Calculated properties

1. the reaction CH2NH* → CH2* + NH* on Al/Co-terminated CoAl(110): harmonic transition-state theory on RPBE//rev-vdW-DF2 log10 of the forward rate coefficient in s⁻¹ at 200 °C 1.8, log10 of the forward rate coefficient in s⁻¹ at 300 °C 3.8, log10 of the forward rate coefficient in s⁻¹ at 400 °C 5.2, common logarithm of the rate constant of the back reaction in s⁻¹ per site, at 300 °C and unit coverages 1.5, log₁₀ of the surface reaction probability per collision from the gas phase at 300 °C -4.7
2. adsorbed W(CO)6 on unpassivated Si(100) with a p(2×2) buckled-dimer reconstruction, coverage 0.85 per nm², reacted: split into WC5O5 (on Si) and CO (on Si), 1 W-C bond opened: HSE06-D3//r2SCAN+rVV10 (remark: the same calculation in r2SCAN+rVV10 missed its lab check; other products may be lower) reactive adsorption energy from the gas (negative if exothermic) -1.94 eV
3. hexagonal SiC (space group P63mc), 4H polytype, in compression along [2-1-10], other stresses relaxed: DFT (r2SCAN) (remark: not checked against measurements; approximate; only a few wavevectors were tested) ideal strength (true stress, limited by elastic instability) 138.0 GPa, compressive ε_eng at instability onset 17.3 %
4. O-adsorbed Rh(100) (θ = 3.5 O/nm², initially adsorbate-free surface), reaction O(g) → O(surface), 1.15 nm² cell: r2SCAN+rVV10 (remark: this method missed its lab check; its electronic state is in doubt) average reaction energy from zero to this coverage -5.17 eV
5. polar orthorhombic (Pca21) ZrO2 with Al on 3.12% of the cation sites, Gd on 3.12% of the cation sites and compensating vacancies on 1.56% of the O sites, stress-free, one quasi-random Zr30AlGdO63 cell, uniform polarization reversal with oxygen crossing the cation planes, through Pbcm: DFT (LDA) (remark: not checked against measurements) switching barrier Eb 113.9 meV per formula unit, energy difference between the reversed and initial states at fixed dopant positions -0.2 meV per formula unit, switched charge density along c divided by two (Ps) 69.3 μC/cm²
6. pristine TiN (100) facet, O atom (bonded to H, and to Ti of the surface) of intact adsorbed OH, coverage 0.86 per nm²: RPBE ΔSCF on r2SCAN+rVV10 geometries (remark: its lab check passed, but had no case like this) O 1s BE (vs. EF, one-point calibration to experiment) 531.08 eV
7. solid V(acac)2O, molecular crystal, space group P-1, 2 formula units per primitive cell: rev-vdW-DF2 average V–O bond length 1.903 Å, smallest intermolecular O–H separation 2.31 Å, min. intermol. C-C dist. 3.24 Å, min. intermol. H-H dist. 2.17 Å, smallest intermolecular V–C separation 3.65 Å
8. H2 adsorbed on the Mo/N-terminated (001) surface of β-Mo2N: rev-vdW-DF2 ΔE_ZPE,ads 0.14 eV, net atoms-in-molecules (AIM) charge of the adsorbate -0.14 e, ΔΦ (after minus before adsorption) at one adsorbate per 1.08 nm² -0.12 eV, upper end of the adsorbate's harmonic vibrational spectrum 2733 cm-1